We ran one-shot HSE06 on r2SCAN+rVV10 orbitals and geometries on a vacuum-separated HfO2 (100) slab containing 6 cation layers and constructed from the monoclinic structure (space group P21/c) (after adsorption of 2 HF per 27 Å² on each of the two surfaces) (remark: this method missed its lab check; sensitive to the arrangement of H; the k-mesh can miss a band edge) and found that its ionization energy from the bulk VBM averaged over both surfaces is 8.71 eV. We ran HSE06 on r2SCAN geometries on InP (F-43m) with Sn on 3.7% of the In sites (7.3×10²⁰ cm⁻³) (periodic array of neutral dopants, at the undoped r2SCAN+rVV10 lattice, no spin-orbit coupling) (remark: this method missed its lab check) and found that its band-filling shift of the absorption edge for as many electrons in the rigid bands of the dopant-free host is 1.114 eV, its electron effective mass from the plasma frequency (undoped host, rigid bands, same n) is 0.273 mₑ and its unscreened plasma frequency ħω_p (rigid-band model of the undoped host, same electron density) is 1.92 eV. We ran TASK on r2SCAN+rVV10 geometries on a short-circuited IrO2(100)/Hf0.5Zr0.5O2(001)/IrO2(100) capacitor with a polar Pca2_1 film and O-terminated electrodes (8 cation planes thick, ordered alloy, rutile IrO2 strained to fit the film, abrupt single-domain model, polarization counted from cubic fluorite) (remark: the same calculation in r2SCAN+rVV10 missed its lab check; includes any change in the interface's bonding) and found that its electron barrier change ΔΦn upon polarization switching (away from the electrode minus toward it) is 1.90 eV. We ran r²SCAN on a Zn atom (bonded to 4 O at 1.91 to 2.04 Å) in a-InGaZnO4 (cooling rate 270 K/ps) (defect-free, melt-quenched sample 8) (remark: such values missed their lab check; a learned potential made the glass) and found that its ⁶⁷Zn NQCC (C_Q) is -25.7 MHz and its quadrupole asymmetry parameter η is 0.52.